Simulation summary

initially bare TiN(100) with 5.6 O_N substitutions per nm², recoil ejection of Ti from the surface, θ = 0° kick along the outward normal to Ti, 7.839 eV, anchored by 3 Ti-N and 2 Ti-O bonds, 0.27 Å below the highest atom, 0.71 nm² cell, 0 K, single trajectory / r2SCAN molecular dynamics / gain in potential energy (at 9.51 fs): 0.93 eV / gain in potential energy (at 20.18 fs): 2.27 eV / gain in potential energy (at 32.49 fs): 3.77 eV / gain in potential energy (at 44.83 fs): 4.85 eV / gain in potential energy (at 61.64 fs): 5.61 eV / gain in potential energy (at 84.1 fs): 6.36 eV
Hf1 Si2 (space group Cmcm), interstitial N / DFT-r2SCAN (remark: not checked against measurements) / formation energy relative to that of N's most stable site (extreme Hf-rich limit, where a native defect costs no energy): 0.79 eV / formation energy relative to that of N's most stable site (extreme Si-rich limit, where a native defect costs no energy): 1.29 eV / formation energy relative to that of N's most stable site (chemical potentials midway between their two extremes): 0.37 eV
fluorinated anatase TiO<sub>2</sub>(101), with 10.3 F per nm², reaction Ti* + 4 F* + 2 SiI4(g) → Ti vacancy + TiF2I2(g) + 2 SiFI3(g) at a top Ti atom (originally bonded to 4 O and 2 F), 1.16 nm² supercell / r2SCAN+rVV10 (remark: this method missed its lab check on which materials etch) / overall reaction energy per atom removed: 3.08 eV
*CH<sub>3</sub>CH<sub>2</sub>I → *CH<sub>3</sub>CHI + *H on CH<sub>2</sub>CHCH<sub>2</sub>*-precovered Ir(111), 2.9 CH<sub>2</sub>CHCH<sub>2</sub>* nm⁻², supercell area of 1.03 nm² / r2SCAN+rVV10//rev-vdW-DF2 (remark: the same calculation in rev-vdW-DF2 missed its lab check on clean surfaces' barriers; the layer rearranges into a higher form than its reference, and a lower one may exist) / activation barrier from the adsorbed reactant: 0.98 eV / reverse activation barrier from the separately adsorbed products: 1.27 eV / energy of the transition state less that on the clean surface, both relative to the gas: 0.62 eV
amorphous In-Ga-Zn-O (In:Ga:Zn = 1:4:1), O atom (bonded to 3 Ga; 3.46 Å from the defect) at interstitial H (charge -1; as a hydroxyl; nearest metals Ga at 2.4 Å, Ga at 2.4 Å, Ga at 2.5 Å, In at 2.6 Å and Ga at 2.8 Å) / DFT-r2SCAN (remark: not checked against measurements; a learned potential made the glass; metals trap two of the electrons, and in HSE06 such forms are almost never as stable as charge +1; includes a lasting rearrangement of the glass; without the cell's charged background, about 0.2 eV higher per unit of positive charge; with the core hole its sign may differ) / initial-state O 1s binding-energy shift (relative to its element's mean in the defect-free film): 0.36 eV / initial-state O 1s binding-energy shift (relative to the same atom without the defect): -0.34 eV
β-ZrF<sub>4</sub>(100) with one added ZrF<sub>4</sub> unit, ligand transfer F* + AlCl(CH3)2 → Cl* + AlF(CH3)2, which hands Cl to the added Zr atom (originally bonded to 6 F; already with 1 Cl in place of as many F), 1.54 nm² supercell / transition-state theory on ωB97M-V//r2SCAN+rVV10 (remark: r2SCAN+rVV10 missed its lab check on barriers; a lower path may exist; the products lie above the transition state) / log10 of the rate of crossing the barrier in s⁻¹ (from the gas at 1 Torr, per free site, 350 °C): 4.1 / log10 of the rate constant of crossing the barrier in s⁻¹ (from the adsorbed state, 150 °C): 1.8 / log10 of the rate constant of crossing the barrier in s⁻¹ (from the adsorbed state, 250 °C): 3.9 / log10 of the rate constant of crossing the barrier in s⁻¹ (from the adsorbed state, 350 °C): 5.3
NaCl-type GaN with 4.17% Be and 4.17% Ge substitution on the cation sublattice, zero external stress, random alloy modelled by one Ga<sub>44</sub>Be<sub>2</sub>Ge<sub>2</sub>N<sub>48</sub> SQS / DFT-PBEsol (remark: not checked against measurements) / lattice constant a: 4.219 Å
amorphous Ga-Zn oxide (Ga:Zn = 1:5), O atom (bonded to 1 Ga and 3 Zn; 2.45 Å from the defect) at an O vacancy (charge +2; the missing O was bonded to 1 Ga and 2 Zn; nearest metals Ga at 2.4 Å, Zn at 2.7 Å, Zn at 2.7 Å, Zn at 2.7 Å and Zn at 2.8 Å) / HSE06 on r2SCAN geometries (remark: such values missed their lab check; a learned potential made the glass) / quadrupole coupling C_Q of ¹⁷O: -3.08 MHz
indium gallium oxide (amorphous, 1 In per 1 Ga), Ga atom (bonded to 5 O; 3.35 Å from the defect) at interstitial H (charge -1; as a hydroxyl; nearest metals In at 2.5 Å, In at 2.5 Å, In at 2.6 Å, In at 2.8 Å and Ga at 3.0 Å) / DFT-r2SCAN (remark: such values missed their lab check; a learned potential made the glass; metals trap two of the electrons, and in HSE06 such forms are almost never as stable as charge +1; includes a lasting rearrangement of the glass) / quadrupole coupling C_Q of ⁷¹Ga: -31.2 MHz / field-gradient asymmetry η: 0.62
amorphous In-Zn oxide (In:Zn = 2:1), Zn atom (bonded to 4 O; to 5 O without the defect; 2.34 Å from the defect) at an O vacancy (charge 0; the missing O was bonded to 3 In and 1 Zn; nearest metals In at 1.7 Å, In at 2.2 Å, Zn at 2.3 Å, In at 2.7 Å and Zn at 3.4 Å) / DFT-r2SCAN (remark: not checked against measurements; a learned potential made the glass; it may ionize in a larger cell; with the core hole its sign may differ) / initial-state Zn 1s binding-energy shift (relative to its element's mean in the defect-free film): 0.14 eV / initial-state Zn 1s binding-energy shift (relative to the same atom without the defect): 0.50 eV
gas-phase dissociative electron attachment e⁻ + ZnCpMe → ZnCp⁻ + CH3 / CCSD(T)//ωB97X-D3(BJ) (remark: not checked against measurements) / thermochemical threshold energy at 0 K: 1.40 eV
indium gallium oxide (amorphous, 1 In per 5 Ga), In atom (bonded to 6 O at 2.11 to 2.32 Å), quenched structure 4, no defects / DFT-r2SCAN (remark: such values missed their lab check, which had only other elements; a learned potential made the glass) / quadrupole coupling C_Q of ¹¹⁵In: -218 MHz / field-gradient asymmetry η: 0.53
zinc-blende ZnSe (space group F-43m), Al on Zn's site next to a vacancy of Zn, in its lowest form at each charge / DFT-r2SCAN (remark: not checked against measurements) / lowest principal value of the elastic dipole (positive if it expands the crystal) (charge -1, Fermi level at the valence band top): -5.1 eV / middle principal value of the elastic dipole (positive if it expands the crystal) (charge -1, Fermi level at the valence band top): -5.1 eV / highest principal value of the elastic dipole (positive if it expands the crystal) (charge -1, Fermi level at the valence band top): -4.5 eV
polar orthorhombic (Pca21) HfO2 with Y on 6.25% of the cation sites and compensating vacancies on 1.56% of the O sites, (001) film at +1% biaxial strain, one quasi-random Hf30Y2O63 cell, lowest unconstrained path found for polarization reversal in 32 formula units / r2SCAN+rVV10 / volume per cation site (at the transition state): 34.16 Å³ / calculated band gap (at the transition state): 4.18 eV
amorphous In-Ga-Zn-O (In:Ga:Zn = 4:1:1), In atom (bonded to 6 O; 2.92 Å from the defect) at an O vacancy with one H 2.6 Å away (charge -1; as H on metal; the missing O was bonded to 3 In and 1 Zn; the metals nearest to the vacant site are Ga at 1.7 Å, In at 1.7 Å, In at 2.5 Å, In at 2.9 Å and Zn at 3.2 Å) / LAK on r2SCAN geometries (remark: such values missed their lab check, which had only other elements; a learned potential made the glass; metals trap two of the electrons, and in HSE06 such forms are almost never as stable as charge +1) / quadrupole coupling C_Q of ¹¹⁵In: 86 MHz
F–H bond scission in adsorbed HF on Rh(111) with a F precoverage of 11.9 × 10^14 cm⁻², supercell area of 1.01 nm² / harmonic transition-state theory on RPBE//rev-vdW-DF2 (remark: an adsorbed state may be short-lived; the barrier may be too high, as the path starts above the reactants' lowest state; a lower path, on which other bonds change too, may exist; only an estimate, as no saddle converged) / log10 of the forward rate constant in s⁻¹ (200 °C): -16.3 / log10 of the forward rate constant in s⁻¹ (300 °C): -11.1 / log10 of the forward rate constant in s⁻¹ (400 °C): -7.4